Calculated properties

At the HISS level, interstitial oxygen near the interface between amorphous Al2O3 and the underlying amorphous InGaZnO4 (5.0 Å inside a-Al2O3 from interface 2, coordinated by 1 O (q = +2) or 3 Al (q = -2), E_F = E_V of a-InGaZnO4, O2 molecule reference) (remark: one site in one model; not checked against measurements) shows a formation energy of the 0 charge state of 0.60 eV.

According to PBEsol ΔSCF on r²SCAN+rVV10 geometries, a surface Zr atom (bonded to 6 O and H; 1.4 Å below the adsorbate-free surface's top heavy atom) beside intact adsorbed SiHMe3 on bare monoclinic ZrO2(-111) (coverage 0.75 per nm²) (remark: its lab check passed, but had no case like this; its calibration, in a metal, may not carry over; at best metastable, as a reacted form is lower; less sure for a transition metal in a compound) has a Zr 3d5/2 BE (vs. E_vac of the adsorbate-free surface, one-point calibration to experiment) of 186.40 eV.

According to DD-RSH-CAM, a nickel interstitial (Ni_i) in rhombohedral yttrium oxyfluoride (remark: a lower state may be missing; less sure for a partly filled d or f shell; the carriers may be the host's own; a charge may not be stable; the host's gap may be too wide; this method missed its lab check) has a (4+/2+) transition level above the valence band of 1.29 eV and a (4+/2+) transition level below the conduction band of 7.23 eV.

At the r²SCAN molecular dynamics level, the recoil ejection of MoBr from the surface of (110) surface of molybdenum, initially bare, with 7.2 bromine atoms added per square nanometer (MoBr kicked as a unit along the outward surface normal, shared ligands included, bound by 10 Mo-Mo, 1 Mo-Br and 2 Br-Mo bonds, Mo 2.07 Å below the topmost atom, 0.84 nm² supercell, T = 0 K, one 11.04 eV recoil trajectory) shows a magnetization integrated over the atomic spheres of the MoBr at 15.76 fs of 0.00 μB, a magnetization integrated over the atomic spheres of the MoBr at 32.77 fs of 1.39 μB, a magnetization integrated over the atomic spheres of the MoBr at 51.35 fs of 2.54 μB, a magnetization integrated over the atomic spheres of the MoBr at 71.94 fs of 3.13 μB, a magnetization integrated over the atomic spheres of the MoBr at 99 fs of 3.51 μB and a magnetization integrated over the atomic spheres of the MoBr at 128.31 fs of 3.74 μB.

According to LAK on r²SCAN geometries, rutile GeO2 (P42/mnm) with H on 3.12% of the O sites (2.2×10²¹ cm⁻³) (periodic array of neutral dopants, at the undoped r2SCAN lattice, no spin-orbit coupling) (remark: the same calculation in HSE06 missed its lab check; its carriers are neither clearly free nor bound) has a calculated ΔE_g on doping (host-like band edges) of 0.425 eV.

At the HSE06 on r²SCAN geometries level, an O atom (bonded to 1 In and 2 Ga; 3.25 Å from the defect) at interstitial H (charge +1; as a hydroxyl; nearest metals Ga at 2.4 Å, In at 2.6 Å, Ga at 2.7 Å, Ga at 2.9 Å and Ga at 3.0 Å) in a-InGaO (In:Ga = 1:5) (remark: such values missed their lab check; a learned potential made the glass) shows a NQCC C_Q for ¹⁷O of 5.33 MHz.

At the binary-encounter-Bethe (BEB) theory on G0W0 levels//ωB97X-D3(BJ) level, gaseous ZrF4(C2H4) (name: (ethylene)tetrafluorozirconium) (remark: not checked against measurements) shows a rate coefficient for ionization by electron impact (Maxwell–Boltzmann distribution, k_BT_e = 2 eV) of 7.4e-17 m³/s, a rate coefficient for ionization by electron impact (Maxwell–Boltzmann distribution, k_BT_e = 3 eV) of 9.9e-16 m³/s, a rate coefficient for ionization by electron impact (Maxwell–Boltzmann distribution, k_BT_e = 5 eV) of 9.5e-15 m³/s and a rate coefficient for ionization by electron impact (Maxwell–Boltzmann distribution, k_BT_e = 10 eV) of 6.6e-14 m³/s.

According to DFT-r2SCAN, tetragonal copper dialuminide (CuAl2) (I4/mcm, no. 140) (C16 crystal, shear plane (110), shear direction [001], cell otherwise free to relax) (remark: past the first instability in r2SCAN) has a shear stress based on instantaneous area at a shear strain γ of 24.5% of 7.83 GPa.

At the r²SCAN+rVV10 level, the reaction O-H* + Si(NMe2)4 → O-Si(NMe2)3* + HNMe2 (first ligand exchange) on hydroxylated α-Al2O3(0001) with 15.3 bridging OH per nm² (cell area 1.37 nm²) (remark: this method missed its lab check on barriers) shows a transition-state energy above the adsorbed reactants of 2.60 eV, a relative energy of the TS (separated reactants = 0) of 1.71 eV, a backward activation energy from the adsorbed product complex of 2.73 eV and an overall barrier for reaction and desorption, taken as the largest uphill energy difference from any earlier to any later state of 2.60 eV.

According to one-shot HSE06 on r²SCAN+rVV10 orbitals and geometries, a free-standing (-111) film of 6 cation layers cut from monoclinic (P21/c) Hf0.5Zr0.5O2 (Hf and Zr in alternate planes, bare, doped with 1 Ta for Hf and 1 N for O per 44 Å² cell, dopants in the middle layers) (remark: not checked against measurements; the k-mesh can miss a band edge) has an IE (higher-E_vac face) of 7.57 eV, an ionization energy of the surface with the lower vacuum level of 7.41 eV, an electron affinity (EA) at the higher-vacuum-level face of 2.66 eV, an E_EA on the low-vacuum-level side of the slab of 2.51 eV and a calculated bandgap (counting any surface states) of 4.91 eV.

According to optB88-vdW//rev-vdW-DF2, the reaction AlI4* → AlI3* + I* on Al/Cu-terminated η2-CuAl(001) (axes b < c < a) (remark: the same calculation in rev-vdW-DF2 missed its lab check) has a transition-state energy relative to the adsorbed reactant of 0.03 eV.

At the RPBE//rev-vdW-DF2 level, CO/Rh(100) (supercell area of 1.16 nm²) (remark: a forced packing, past saturation) shows a mean adsorption energy (per adsorbate, negative for favorable adsorption) at a surface density of 15.5 nm⁻² of -0.72 eV.

At the r²SCAN on HSE06 geometries level, the vacancy–calcium complex (v_N–Ca_Al) in wurtzite aluminum nitride (P6_3mc, no. 186) (charge -1, spin 1/2, about C1 symmetry, nucleus: Al with 3 N at 1.88 to 1.94 Å, 3.17 Å from the atom with the most spin) (remark: the sign means little, as η is near 1) shows a ²⁷Al quadrupolar coupling constant of 3.96 MHz.

According to rev-vdW-DF2, CH2C(CH2)NH2 adsorbed on Ni/Si-terminated NiSi(010) (axes b < a < c) (remark: this method missed its lab check) has an E_form (ref. CH4(g), NH3(g), H2(g)) of 1.54 eV.

At the r²SCAN ΔSCF level, an O atom (neighbours Zn at 1.98 Å (which has 4 O), In at 2.15 Å (5 O), In at 2.21 Å (6 O), In at 2.22 Å (5 O)) in a-InZnO (In:Zn = 2:1) (defect-free, melt-quenched sample 8) (remark: not checked against measurements; a learned potential made the glass) shows an oxygen 1s core-level binding energy minus its mean value in the film without defects of 0.02 eV.

According to DFT-HSE06, the nitrogen–fluorine complex (N_O–F_O) in tetragonal zirconium silicate (ZrSiO4) (I4_1/amd, no. 141) (charge -1, spin 1/2, about Cs symmetry, nucleus: Zr with 7 O at 2.15 to 2.32 Å and 1 F at 2.26 Å, with the most spin) (remark: not checked against measurements; this charge is never the stable one) has a quadrupole interaction constant eQV_zz/h for zirconium-91 of -49.1 MHz and an asymmetry parameter η of 0.61.

At the r²SCAN+rVV10 with HSE06 band edges level, Sb on Se's site in MgZnSe2 (P-4m2) (an ordered alloy) (remark: a further charge may be stable; this method missed its lab check) shows a lower end of the stable charge-state range of -1 e.

According to PBEsol on HSE06 geometries, a ruthenium-on-titanium substitution (Ru_Ti) in rutile titanium dioxide (P4_2/mnm, no. 136) (charge +3, spin 1/2, about Cs symmetry, nucleus: O with 3 Ti at 1.88 to 1.99 Å, 5.45 Å from the atom with the most spin, mean of 4 alike) has an a_iso(¹⁷O) of -2.27 MHz, an A_dip(¹⁷O) (A∥ = A_iso + 2A_dip) of -0.21 MHz, an e²qQ/h for ¹⁷O of 1.07 MHz and a Voronoi spin population of the atom of 0.001 electrons.

According to DFT-PBEsol, the band of the symmetric Si-C stretch of CH bonded to three Si (mixed with the Si-P stretch of PH2 bonded to Si; one mode per cell) at the reacting site after the step PH3(g) → PH2* + H* (at the two atoms of one dimer (bare Si and bare C)) on (2×1) reconstruction of clean Si(001) (2.4 nm² surface cell) (remark: not checked against measurements; the product may have lower forms; less sure, as it couples to atoms that were held) has an out-of-plane IR intensity per cell of 4.8 km/mol.

According to PBEsol on HSE06 geometries, the niobium–carbon complex (Nb_Hf–C_O) in baddeleyite-type hafnium oxide (defect charge 0, S = 1/2, O position (4 × Hf, d_avg = 2.20 Å), ~C1 point symmetry) (remark: this charge is never the stable one) has a summed spin population Σρ(C) of 0.62 electrons, a summed spin population Σρ(Hf) of 0.11 electrons, a summed spin population Σρ(Nb) of 0.00 electrons and a summed spin population Σρ(O) of 0.27 electrons.

According to HSE06 ΔSCF, an O atom (bonded to 2 Al at 1.68 to 1.69 Å with an angle of 131°; 3.0 Å into the amorphous Al2O3 from the interface) in a stack of amorphous Al2O3 film on amorphous InGaZn4O7 (remark: atoms' shifts narrowly missed their lab check; one small model of the interface) has an oxygen 1s binding energy minus its average over the interior of the amorphous Al2O3 layer of -1.33 eV.

According to r²SCAN on rescaled PBEsol geometries, a free-standing 0.83 nm diameter [111] nanowire of Co (Fm-3m) (31 atoms per repeat) (remark: this method missed its lab check on elements' work functions) has a work function of 4.18 eV.

According to HISS, a •N≡Ga3 dangling bond with an added F, near the interface of SiO2 on polar-face GaN (1.1 Å deep in GaN, interface 2, N-face (000-1) GaN/SiO2) (remark: one site in one model; the site was built around H, so may be tight; a lower structure may be missing; a nearby site is lower; a lower state of another sort isn't counted; not checked against measurements) has a fluorine binding energy (positive when bound, relative to the free atom) for a charge-conserving reaction at q = 0 of 1.29 eV.

At the r²SCAN+rVV10 level, a loss peak (mostly the O-H stretch of hydrogen-bonded OH bonded to Si) in the infrared difference spectrum (after less before, reacting groups only, field normal to the surface, 20 cm-1 line width) of the step B-O-H* + Hf(NMe2)4 → B-O-Hf(NMe2)3* + HNMe2 (earlier: BCl3 binds at O-H and loses Cl as HCl, then H2O replaces the grafted group's Cl with OH, releasing HCl (twice)) on low-cristobalite SiO2(101) (single-silanol coverage: 4.9 nm⁻²) (1.6 nm² surface cell) (remark: such values missed their lab check in r2SCAN+rVV10; the product may have lower forms) shows a band position (harmonic approximation) of 3600 1/cm.